MS-PBEl gives HfS₂ (hafnium disulfide) (space group P6₃/mmc) (lattice parameters set to TiS₂ values) a median energy of optical excitations of 3.967 eV.

HSE06+BSE predicts that BaCsP (space group F4̄3m) has a median energy of optical excitations of 3.538 eV.

r2SCAN+rVV10 predicts that SiC2N4 (space group Pn-3m) (+3.6% biaxial strain in the (111) plane, other dimensions held) has a median energy of optical excitations of 6.495 eV, a strain energy of 36.01 meV per atom and an avg. in-plane stress (+ = tension) of 7.601 GPa.

r2SCAN predicts that Li2BaSiO4 (space group I-42m) has a median energy of optical excitations of 11.55 eV.

r2SCAN gives stannite-type copper zinc germanium sulfide a median energy of optical excitations of 5.112 eV.

TASK gives Zn₅MgS₄Te₂ (space group R3) a median energy of optical excitations of 7.122 eV.

r2SCAN predicts that hexagonal molybdenum disilicide has a median energy of optical excitations of 3.285 eV.

HSE06+BSE gives H₂Ca₂O₃ (space group P3̄m1) (ε_[112̄0] = +0.8%, uniaxial) a median energy of optical excitations of 8.946 eV.

r2SCAN gives Ag₂AsOF₅ (space group Imm2) (+2% biaxial (001) strain at constant perpendicular cell length) a median energy of optical excitations of 10.51 eV, a strain energy of 2.649 meV per atom and an avg. in-plane stress (+ = tension) of 1.732 GPa.

r2SCAN predicts that PbGe₂SSe₂ (space group Imm2) (at p = 2 GPa) has a median energy of optical excitations of 2.596 eV.

MS1 gives HfLaSbO₆ (space group P312) (-0.5% (112̄0) biaxial strain) a median energy of optical excitations of 9.172 eV, a strain energy of 0.572 meV per atom and an avg. in-plane stress (+ = tension) of -0.996 GPa.

HSE06+BSE predicts that perovskite bismuth indate (space group Pna2₁) has a median energy of optical excitations of 5.904 eV.

r2SCAN gives MgZnSi2O6 (space group P3m1) (on the lattice of CdZnSi2O6) a median energy of optical excitations of 9.987 eV.

PBEsol predicts that double perovskite Sr2AlTaO6 (space group Fm-3m) has a median energy of optical excitations of 8.699 eV.

PBEsol predicts that SrGeP2O8 (space group C2/m) has a median energy of optical excitations of 11.54 eV.

r2SCAN predicts that ZrAg₃NaSe₂S₂ (space group Cmm2) has a median energy of optical excitations of 5.279 eV.

r2SCAN predicts that ordered Ba₀.₅Sr₀.₅O₂ (space group C2/m) (at p = 16 GPa) has a median energy of optical excitations of 11.13 eV.

TASK gives ordered Ba₀.₂₅Sr₀.₇₅O₂ (space group Pmm2) (+2.25% shear deformation between [001] and [100]) a median energy of optical excitations of 11.73 eV.

G0W0+BSE predicts that ordered Si₀.₅Ge₀.₅O₂ (space group I4̄) has a median energy of optical excitations of 12.22 eV.

PBEsol predicts that ordered In₀.₈Al₀.₂P₀.₈Sb₀.₂ (space group Imm2) (-3% (001) biaxial strain) has a median energy of optical excitations of 3.867 eV, a strain energy of 13.47 meV per atom and an avg. in-plane stress (+ = tension) of -2.855 GPa.

SOGGA gives Mg2Cd2SeTe3 (space group Amm2) a median energy of optical excitations of 4.588 eV.

mTASK gives Al₂Ga₄N₅P (space group Cm) (at p = 6 GPa) a median energy of optical excitations of 8.434 eV.

PBEsol predicts that anatase titanium dioxide (ε_[100] = -0.5%, uniaxial) has a median energy of optical excitations of 5.386 eV, a strain energy of 0.232 meV per atom and a tension-positive uniaxial stress of -1.191 GPa.

r2SCAN gives Bi₂SbS₂ (space group C2/m) a median energy of optical excitations of 3.006 eV.